DFT-HSE06 gives Mn on Ti's site in anatase TiO2 in I41/amd (charge -1, spin 2, about D2d symmetry, nucleus: Mn with 6 O at 1.90 to 2.02 Å, part of the defect and with the most spin) a local spin population from Voronoi analysis of 3.722 electrons, a s contribution to the site's PAW-sphere spin magnetisation of 0.016 electrons, an atomic p spin population ρ_p (PAW sphere) of 0.027 electrons and a N_d↑ − N_d↓ in the atom's PAW sphere of 3.675 electrons.